Computed values

formula  symmetry  system  method  result  expt.
Cu2SnTe3  Imm2  +2% biaxial strain in the (010) plane  HLE17  near-Fermi-level density of states (DOS, window half-width ≈ 0.2 eV) 0.120 states/eV per atom  -
orthorhombic LaPtPdAu  Pmmm  -  r2SCAN meta-GGA  formation energy per atom -0.79 eV per atom  -
Pd  Fm-3m  -  HISS  calculated energy band gap 0.00 eV  band gap = 0 eV (a metal, no gap)
HfAg5  P4/mmm  +1% biaxial strain in the (001) plane  PBEsol+SOC  near-Fermi-level density of states (DOS, window half-width ≈ 0.2 eV) 0.557 states/eV per atom  -